Computed values

Q: What does RPBE give for a sheet of ordered W0.5Mo0.5S2 (-0.75% in-plane biaxial strain)?
A: The electron affinity χ is 3.82 eV.

Q: What does MACE-MPA-0 (machine-learned potential) give for cubic SrBaNb2O6 (Fm-3m, #225)?
A: The VRH shear modulus G is 72.61 GPa, the E_Hill is 189.6 GPa, the second-order elastic constant C11 is 308.6 GPa, the second-order elastic constant C12 is 89.49 GPa, the second-order elastic constant C44 is 54.83 GPa and the Hill-averaged Poisson ratio is 0.306.

Task: estimate the HSE result for tetragonal sodium lanthanum titanate (P4/mmm, #123).
Answer: calculated electronic band gap 3.41 eV

Task: estimate the LAK result for cubic TiGeO4 (F-43m, #216) (remark: doubtful).
Answer: direction-averaged hole mass mh (harmonic mean) 2.297 m_0

Q: What does rigid-ion Morse (force field) give for Ca5ZnO6 (P-6m2) (+3% biaxial strain in the (0001) plane)?
A: The cell volume per atom is 16.8 Å^3/atom.

Q: What does HSE06@PBE give for orthorhombic dicalcium germanide (-1.5% (001) biaxial strain)?
A: The calculated electronic band gap is 0.79 eV.

Task: estimate the GGA-PBEsol result for a sheet of zirconium nitride bromide (+1% in-plane biaxial strain).
Answer: electron affinity χ 4.68 eV

Task: estimate the GGA-PBE result for trigonal SrGeTeS6 (P312, #149).
Answer: cell volume per atom 25.5 Å^3/atom

Task: estimate the EAM (force field) result for hcp aluminum (+0.5% (0001) biaxial strain).
Answer: energy difference ΔE with respect to the unstrained lattice 0.378 meV per atom and mean in-plane normal stress in the tension-positive convention 0.703 GPa

Task: estimate the WC result for monoclinic Si2GeN4 (P21/m, #11) (+3.6% shear, axes [100] and [010]).
Answer: calculated electronic band gap 3.44 eV

Task: estimate the GGA-PBEsol result for tetragonal SrCaRu2O6 (I-42m, #121) (+3% biaxial (001) strain at constant perpendicular cell length).
Answer: density of states N(E) averaged over approximately EF ± 0.2 eV 0.720 states/eV per atom, spin polarization around the Fermi energy -21.71 %, largest on-site spin moment 1.004 Bohr magnetons, energy difference ΔE with respect to the unstrained lattice 23.46 meV per atom and mean in-plane normal stress in the tension-positive convention 10.18 GPa

Q: What does DFT-LDA give for orthorhombic Mg4SSeTe2 (Imm2, #44) (remark: doubtful)?
A: The direction-averaged hole mass mh (harmonic mean) is 0.605 m_0.

Q: What does GFN1-xTB (tight binding) give for trigonal MoSSe (P-3m1, #164) (remark: doubtful: it relaxed to a cell whose proportions differ from the given one's by over 8%)?
A: The cell volume per atom is 19.1 Å^3/atom.

Task: estimate the HSE result for trigonal ordered Sn0.5Si0.5C (P3m1, #156) (+2.4% biaxial (0001) strain at constant perpendicular cell length).
Answer: calculated minimum direct energy gap 2.522 eV

Task: estimate the GFN1-xTB (tight binding) result for monoclinic SnSi6C3 (Cm, #8) (+5.4% shear, axes [100] and [010]).
Answer: density of states N(E) averaged over approximately EF ± 0.2 eV 0.251 states/eV per atom

Q: What does SevenNet-0 (machine-learned potential) give for Sn3GeSi2N8 (Pm)?
A: The Debye temperature from elastic constants is 413.7 K.